Simulation summary

formula, symmetry, case, functional, remark, result
"NO/θ-CuAl2(001), Al-terminated surface", -, supercell area of 1.46 nm², optB88-vdW//rev-vdW-DF2, not checked against measurements; at best metastable in rev-vdW-DF2, "average chemisorption or physisorption energy per adsorbate at 0.7 per nm², negative if bound -3.49 eV"
a-Si:H with 10 at.% H (H12Si108 model), -, "one H2 molecule, site: one cell's bottleneck, ring: 8 Si, center to nearest atom of undisturbed glass: 1.19 Å, shortest contact: H–H 1.62 Å", r2SCAN+rVV10, "not checked against measurements; a learned potential made the glass; for the intact gas, which may also react with the glass", "overall permeation barrier along the optimal minimum-energy path (MEP) through the glass, referenced to the isolated gas species 1.50 eV; diffusion barrier (highest point on the lowest-barrier path through the glass, relative to the lowest-energy site) 1.63 eV; zero-point energy correction to the permeation barrier 0.11 eV"
"freestanding (111)-oriented Hf0.5Zr0.5O2 thin film 5 cation layers thick, cut from the ferroelectric orthorhombic Pca2_1 phase", -, "polar c axis, alternating Hf/Zr planes, 4 × (O → 2 F) per 45 Å² surface cell on each side", r2SCAN+rVV10, not checked against measurements, "cation interlayer distance d_1,2, counted from the positive polar face 3.090 Å; cation interlayer distance d_2,3, counted from the positive polar face 2.952 Å; cation interlayer distance d_3,4, counted from the positive polar face 2.968 Å; cation interlayer distance d_4,5, counted from the positive polar face 3.241 Å"
"clean NiSi(010) facet (space group No. 62 in the Pnma setting, shortest lattice vector b)", -, "reaction MoCl5 → MoCl4* + Cl*, at a gas pressure of 10 Pa, in a 1.13 nm² simulation cell", transition-state theory on rev-vdW-DF2//r2SCAN+rVV10, this method missed its lab check on sticking probabilities; an upper limit; no saddle was found; the slab has a lower form, "common logarithm of the net per-site reaction rate in s⁻¹ at 150 °C, competition from other reactions ignored 4.2; common logarithm of the net per-site reaction rate in s⁻¹ at 250 °C, competition from other reactions ignored 4.1; common logarithm of the net per-site reaction rate in s⁻¹ at 350 °C, competition from other reactions ignored 4.1; common logarithm of the net per-site reaction rate in s⁻¹ at 450 °C, competition from other reactions ignored 4.1"
germanium-doped tetragonal Hf0.5Zr0.5O2 (P42/nmc) with 3.12% of cation sites taken by Ge and 3.12% of O sites empty without charge compensation, -, "cell and ions relaxed to zero stress, single Zr16Hf15GeO62 SQS cell", r2SCAN+rVV10, not checked against measurements, bulk modulus (Voigt–Reuss–Hill average) 172 GPa; arithmetic mean of the Voigt and Reuss shear moduli 43 GPa
gaseous YHEt2, -, name: diethylhydridoyttrium, ωB97M-V without VV10//ωB97X-D3(BJ), not checked against measurements, "α_iso (static, electronic) 14.7 Å³"
fourth transition state in the aqueous cleavage of the Si-O bond of SiF3-OSi(OH)3 (a cluster model of SiO2) by F⁻, -, "3 further explicit waters, etchant at 1 mol/L, associative path; at this point: Si-O breaks", ωB97M-V/SMD//B3LYP-D4, -, Wiberg index of the scissile Si–O bond to the leaving group 0.12; IAO net charge q(Si) of the central atom 2.02 e; IAO partial charge of the leaving oxygen atom -0.90 e
clean (100) surface of TiN, -, "reaction [C4H12NSi]* + Mo(NtBu)2(NMe2)2 → NMe2* + [C4H12NSi]Mo(NtBu)2(NMe2)* (Mo(NtBu)2(NMe2)2 = bis(tert-butylimido)bis(dimethylamido)molybdenum) at a full inhibitor layer of bis(dimethylamino)dimethylsilane (bound by SiMe2(NMe2)2 → SiC4H12N* + C2H6N*; 1.1 per nm²), at a gas pressure of 10 Pa, in a 1.78 nm² simulation cell", transition-state theory on rev-vdW-DF2//r2SCAN+rVV10, not checked against measurements; its electronic state is in doubt; with estimated vibrations, log10 of the forward rate constant from the adsorbed state (s⁻¹) at 250 °C -18.7
the gas-phase dissociation GaHBr2⁻ → GaHBr + Br⁻, -, -, ωB97M-V//ωB97X-D3(BJ), not checked against measurements, D(0 K) 1.82 eV
amorphous HfO2 surface with an OH density of 6.7 nm⁻², -, "reaction [C2H5O]* + HfCl4 → Cl* + [C2H5O]HfCl3 at a full inhibitor layer of ethanol (bound by EtOH + OH* → C2H5O* + H2O; 5.9 per nm²), at a gas pressure of 10 Pa, in a 1.19 nm² simulation cell", transition-state theory on r2SCAN+rVV10, "not checked against measurements; from a constrained structure, not a true saddle; in the adsorbed product the ligand only bridges to the surface; one patch of a glass that a learned potential made; the top may be a constrained point on the way into the layer; with estimated vibrations", log10 of the rate constant of the reverse reaction in s⁻¹ at 250 °C 1.6
V_O + N near the interface of a-Al2O3 on a-InGaZn4O7, -, "a-InGaZn4O7 side of interface 2, d = 0.2 Å", HISS, one site in one model; shallow levels aren't counted; includes a wider rearrangement of the stack, equilibrium charge state for EF = E_VBM of a-InGaZn4O7 3 e; most stable charge state when EF lies at the CBM of a-InGaZn4O7 -1 e
"Cu native-oxide surrogate, Cu2O(100) with 5.6 bridging OH per square nanometer", -, "reaction Ru(cymene)(chd) → Ru(cymene)* + chd (with one of the surface's OH pulled off it and onto the Ru in the product's settled form; Ru(cymene)(chd) = (1,3-cyclohexadiene)(p-cymene)ruthenium), surface cell area 1.43 nm²", HSE06-D3(BJ)//r2SCAN+rVV10, r2SCAN+rVV10 missed its lab check on barriers; a higher saddle may lie on the way; a lower path may exist; the saddle may be that of another motion, "transition-state level, with the zero of energy at the separated reactants 1.21 eV"
beryllium interstitial in amorphous Si3N4, -, "0 charge state, average over supercells", r²SCAN, a learned potential made the glass; the guest binds to a flaw of the glass in some cells, Bader charge of beryllium (Be) at the beginning of the diffusion hop 1.73 e; net spin moment at the start of migration 0 Bohr magnetons; nearest-neighbour distance of Be in the initial state of migration 1.61 Å; glass strain energy at the initial minimum of the migration path 4.85 eV
"cyclo[CH2CH2CH2CH2CH](ads) on NiAl(110), Al/Ni-terminated", -, -, rev-vdW-DF2, this method missed its lab check, ΔE_form (ref. CH4(g) and H2(g)) 4.05 eV
gaseous FeBr2(CO), -, name: dibromo(carbonyl)iron, CCSD(T)//ωB97X-D3(BJ), not checked against measurements; spin-contaminated, E(neutral) − E(anion) with both at the neutral equilibrium geometry 1.58 eV; adiabatic electron affinity 2.59 eV; vertical electron detachment energy of the anion 3.17 eV
gas-phase dissociation SiCl(OMe)3 → Si(OMe)3 + Cl, -, -, ωB97M-V//ωB97X-D3(BJ), not checked against measurements, energy required to break the bond at T = 0 K 5.26 eV
Mg2Rh, "I4/mmm, No. 139", -, r²SCAN, not checked against measurements, "SF, summed over both spins 23.2 Å⁻²; ⟨vF⟩ 8.32 ×10⁵ m/s; electronic density of states at the Fermi energy, N(EF) 0.301 states/(eV atom)"
amorphous oxide of Ga and Zn in the atomic ratio 1:1, -, "O vacancy holding one H (charge 0; as H on metal; the missing O was bonded to 2 Ga and 2 Zn; nearest metals Zn at 1.9 Å, Zn at 2.0 Å, Ga at 2.4 Å, Ga at 2.4 Å and Zn at 3.1 Å)", LAK on r2SCAN geometries, not checked against measurements; a learned potential made the glass; this form is never the stable one in HSE06, "rms width of the whole ESR spectrum from In, Ga and H hyperfine coupling 78.6 mT; root-mean-square width of the entire electron spin resonance spectrum arising from indium, gallium and hydrogen hyperfine interactions (neglecting the nucleus that broadens it most) 3.4 mT; spin participation ratio (as a fraction of a cell of about 160 atoms) 0.042"
an isolated pair of neutral Be and Ba atoms, -, "lowest electronic state found, head-on collision, by centre-of-mass energy", scalar-relativistic MP2, "not checked against measurements; less sure, as one determinant describes the pair poorly", closest-approach distance at 3 eV 2.028 Å; closest-approach distance at 10 eV 1.523 Å
"W_2 cluster on Si(100)-(2×1) with H on both dimer atoms, one apiece", -, "minimum-energy geometry found, adsorbate–surface reaction allowed", r2SCAN+rVV10, "it reacts with the surface, and a lower structure may well be missing", "min. d(W–W), intracluster 2.40 Å; d_min to surface H 1.71 Å; Bader charge transfer from the cluster to the support (positive when the cluster loses electrons) 1.85 e; μ_spin(cluster), Hirshfeld 0.0 Bohr magnetons; cluster adhesion energy referenced to the unrelaxed gas-phase cluster in its supported shape (positive means bound) 7.33 eV"
an O vacancy near the interface of amorphous Al2O3 on amorphous SiO2, -, "1.4 Å into the amorphous SiO2 from interface 2, at a site bonded to 1 Al + 1 Si", r²SCAN, one site in one model; a metastable level in HSE06; not converged with the cell's size; the same calculation in HSE06 missed its lab check, "Et − Ev (+2/+1), a-Al2O3 2.75 eV; Et − Ev (+1/0), a-Al2O3 1.73 eV"
Ti(NMe2)4 adsorbed on bare anatase TiO2(101), -, molecularly adsorbed at 0.52 per nm², r2SCAN+rVV10, "partly dissociated, with a bond stretched by over 18%; at best metastable, as a reacted form is lower in r2SCAN+rVV10", "E_def,surf 1.62 eV; E_def(adsorbate) 3.26 eV; interaction energy (E_int) of the distorted fragments, adsorbate and surface -7.01 eV; non-local van der Waals contribution to the adsorption energy -1.08 eV"
reaction CuI* + Al* → AlI* + Cu* on Cu(111), -, -, RPBE//rev-vdW-DF2, this method puts whole depositions too far uphill, ΔE_rxn (species adsorbed separately) -0.66 eV
gaseous SeCl, -, name: selenium monochloride, ωB97M-V//ωB97X-D3(BJ), -, adiabatic electron affinity 2.39 eV
surface reaction SiH3OC(CH3)(CHC(CH3)(O))(ads) → acac(ads) + SiH3(ads) on CsCl-type RuSi(110) with Ru/Si termination, -, acac: acetylacetonate, harmonic transition-state theory on rev-vdW-DF2, "this method missed its lab check on barriers; a lower, chelated state may have been missed; it probably has a faster way to split", log10 of the forward rate constant in s⁻¹ at 200 °C 4.3; log10 of the forward rate constant in s⁻¹ at 300 °C 5.9; log10 of the forward rate constant in s⁻¹ at 400 °C 7.0
HfMoSi, "Pnma, No. 62", "at the r2SCAN equilibrium geometry, lattice constants ordered b < a < c", r2SCAN+SOC + Boltzmann transport with a constant mean free path, not checked against measurements, "relative resistivity change in a transverse magnetic field (orbital effect, averaged over three axes, B times mean free path of 100 T nm) 3.0 %; relative resistivity change in a transverse magnetic field (orbital effect, averaged over three axes, B times mean free path of 1000 T nm) 75 %; orbital LMR at B × MFP = 100 T nm (mean of three axes) 0.85 %; orbital LMR at B × MFP = 1000 T nm (mean of three axes) 17 %"
cubic In2O3, -, "fluorine dopant on an oxygen site, net charge +1 e", HSE, -, shortest F–In interatomic distance 2.22 Å; spring constant for stretching between fluorine and the closest indium atom 2.7 eV/Å²; distance between F and its 2nd closest neighboring In atom 2.29 Å; F–In stretching force constant for the 2nd nearest In atom 1.4 eV/Å²; d(F–In) for the 3rd nearest In atom 2.37 Å; k_stretch(F–In) for the 3rd nearest In 0.4 eV/Å²
ZnInGaO4, "R3m, No. 160", "arsenic dopant on an indium site, ordered cell, defect charge +2, defect density 1e20 cm⁻³, scattering by free carriers not included", r2SCAN + T-matrix and Boltzmann transport, "this method missed its lab check on dopants that give free carriers; the real, disordered material conducts heat much less well", "avg. phonon-defect scattering rate (ΔM only, f = 0.5 THz) 0.0018 ns⁻¹; avg. phonon-defect scattering rate (ΔM only, f = 1 THz) 0.028 ns⁻¹; avg. phonon-defect scattering rate (ΔM only, f = 1.5 THz) 0.15 ns⁻¹; avg. phonon-defect scattering rate (ΔM only, f = 2 THz) 0.40 ns⁻¹; avg. phonon-defect scattering rate (ΔM only, f = 3 THz) 11 ns⁻¹; avg. phonon-defect scattering rate (ΔM only, f = 4 THz) 9.1 ns⁻¹"
amorphous 2:1:1 indium-gallium-zinc oxide, -, "In atom (neighbours O at 2.06, 2.07, 2.07 and 2.13 Å; nearest metal In at 3.24 Å; 2.23 Å from the defect) at an O vacancy (charge +2; the missing O was bonded to 3 In; nearest metals In at 2.2 Å, In at 2.5 Å, Ga at 2.7 Å, Zn at 2.7 Å and Zn at 2.8 Å)", r²SCAN, "such values missed their lab check, which had only other elements; a learned potential made the glass; includes a lasting rearrangement of the glass", ¹¹⁵In quadrupole coupling C_Q (eQV_zz/h) 225 MHz; asymmetry parameter of the nuclear quadrupole interaction 0.80
wurtzite GaN, -, "complex of a phosphorus dopant on a nitrogen site and a nitrogen-site vacancy, charge 0, spin 1/2, about Cs symmetry, nucleus: Ga with 4 N at 1.93 to 1.94 Å, 6.19 Å from the atom with the most spin", HSE, the isotropic part lacks core polarization, A_iso(⁶⁹Ga) 58.0 MHz; anisotropic part (A∥ − a_iso)/2 of the ⁶⁹Ga hyperfine interaction 4.85 MHz
amorphous SiO2 surface with an OH density of 4.1 nm⁻², -, "reaction O-H* + Ru(EtCp)(dmpd) → O-Ru(EtCp)* + Hdmpd (Ru(EtCp)(dmpd) = (2,4-dimethylpentadienyl)(ethylcyclopentadienyl)ruthenium) at a full inhibitor layer of (dimethylamino)trimethylsilane (bound by SiMe3(NMe2) + H* → SiC3H9* + C2H7N; 2.8 per nm²), surface cell area 1.45 nm²", rev-vdW-DF2//r2SCAN+rVV10, not checked against measurements; one patch of a glass that a learned potential made; the slab has a lower form, E(adsorbed products) − E(separated reactants) 1.84 eV; reaction energy between isolated reactants and isolated products 1.57 eV
SrCo2Al9, P6/mmm, r2SCAN structure, r²SCAN, -, ⟨vF⟩ 7.61 ×10⁵ m/s